Simulation summary

* orthorhombic PtCoLa$_2$Ge$_4$(1 1 0) surface [Amm2], 6.1 Å slab: vdW-DF work function φ 3.62 eV
* trigonal SnAlBaH(11-20) surface [P3m1], 6.9 Å slab: DFT-PBEsol (remark: doubtful) work function φ 3.92 eV
* MnCoSn4, (100) film, about 10 Å thick, with Pb for the outermost Sn: DFT (r2SCAN) (remark: doubtful) work function φ 3.82 eV
* PdCd [P4/mmm], (110) surface, 10.6 Å film: DFT-PBEsol work function φ 4.32 eV
* Ir3ZnGa2 [P4/mmm], (110) surface, 8.5 Å film: r2SCAN+SOC work function φ 5.08 eV
* tetragonal Al$_3$Ag(1 0 0) surface [P4/nmm], 5.7 Å slab: DFT (LDA) work function φ 4.31 eV
* Pd5NiGeSi2 [Amm2], (010) surface, 16.9 Å film: DFT (r2SCAN) work function φ 4.65 eV
* orthorhombic ZnCuPd$_3$(0 0 1) surface [Cmcm], 8.1 Å slab: rVV10 work function φ 5.15 eV
* tetragonal Al$_4$Sc$_5$La(1 1 0) surface [P4/mmm], 9.5 Å slab: DFT-PBEsol work function φ 3.49 eV
* Mg3Zn2Sn [P4/mmm], (110) surface, 7.0 Å film: DFT (r2SCAN) work function φ 4.00 eV
* hexagonal Pd$_2$Ca$_6$Ge(10-10) surface [P-62m], 6.7 Å slab: DFT-PBEsol work function φ 2.59 eV
* tetragonal Ni$_7$HfAs$_2$(1 0 0) surface [I4/mmm], 7.4 Å slab: r2SCAN-L work function φ 4.42 eV